DFT results

Rh-doped Σ9 (114)[1-10] symmetric tilt grain boundary in bcc Mo, Mo substitutional site, 1.3 Å off the boundary plane, 1 solute/0.84 nm²
functional: r2SCAN
remark: this method missed its lab check
segregation energy relative to a substitutional site in bulk Mo (negative = favorable segregation): -0.91 eV